Task: estimate the DFT-r2SCAN result for an isolated [111] nanowire with a diameter of 1.47 nm, made of gold (space group Fm-3m) (periodic cell of 69 atoms, current parallel to the wire, at 300 K) (remark: not checked against measurements).
Answer: fraction of bulk conductivity at the same constant scattering time 0.438

Task: estimate the RPBE on rescaled r²SCAN geometries result for a free-standing (111) slab, 0.47 nm thick, of scandium trialuminide (space group Pm-3m) (at 300 K, for charge transport in the [10-1] direction in a slab of 2 atomic planes) (remark: not checked against measurements).
Answer: fraction of bulk conductivity at the same constant scattering time 0.662